DFT-r2SCAN run on LaCuAu3 [Cmcm] finished: real part ε1 of the complex permittivity for 633 nm light = -4.4, imaginary permittivity ε″ at 633 nm = 14
DFT-r2SCAN run on YAg2Al2 [I4/mmm] finished: real part ε1 of the complex permittivity for 633 nm light = -3.5, imaginary permittivity ε″ at 633 nm = 9.8
DFT-r2SCAN run on Pd6ZnAl [P4/mmm] finished: real part ε1 of the complex permittivity for 633 nm light = -2.8, imaginary permittivity ε″ at 633 nm = 29
DFT-r2SCAN run on Ru3Zn [P-6m2] finished: real part ε1 of the complex permittivity for 633 nm light = -15, imaginary permittivity ε″ at 633 nm = 59
DFT-r2SCAN run on Nd2MgNi2 [P4/mbm] finished: real part ε1 of the complex permittivity for 633 nm light = -5.6, imaginary permittivity ε″ at 633 nm = 22
DFT-r2SCAN run on Mg3Pt4Ge4 [Immm] finished: real part ε1 of the complex permittivity for 633 nm light = -4.0, imaginary permittivity ε″ at 633 nm = 19
DFT-r2SCAN run on Sc2Pd5Au [Pbam] finished: real part ε1 of the complex permittivity for 633 nm light = 23, imaginary permittivity ε″ at 633 nm = 34
DFT-r2SCAN run on Pd6AuIn2 [C2/m] finished: real part ε1 of the complex permittivity for 633 nm light = -8.5, imaginary permittivity ε″ at 633 nm = 14
DFT-r2SCAN run on PtCuZnGa [F-43m] finished: real part ε1 of the complex permittivity for 633 nm light = -10, imaginary permittivity ε″ at 633 nm = 2.4
DFT-r2SCAN run on Zr2CuAuGa2 [P3m1] finished: real part ε1 of the complex permittivity for 633 nm light = 7.6, imaginary permittivity ε″ at 633 nm = 24
DFT-r2SCAN run on TiNb2Si2 [P4/mbm] finished: real part ε1 of the complex permittivity for 633 nm light = -0.69, imaginary permittivity ε″ at 633 nm = 22
DFT-r2SCAN run on Ni3PtGa2 [Cmmm] finished: real part ε1 of the complex permittivity for 633 nm light = -7.1, imaginary permittivity ε″ at 633 nm = 21
r2SCAN+rVV10 run on TiNbSe4 [P2/m] finished: real part ε1 of the complex permittivity for 633 nm light = 0.90, imaginary permittivity ε″ at 633 nm = 7.4
DFT-r2SCAN run on Sr2IrInC [P4/mmm] finished: real part ε1 of the complex permittivity for 633 nm light = -9.1, imaginary permittivity ε″ at 633 nm = 13
DFT-r2SCAN run on Sr4MgZn [P4/mmm] finished: real part ε1 of the complex permittivity for 633 nm light = -8.5, imaginary permittivity ε″ at 633 nm = 5.9
DFT-r2SCAN run on Y3Pt4Si4 [Immm] finished: real part ε1 of the complex permittivity for 633 nm light = -1.2, imaginary permittivity ε″ at 633 nm = 10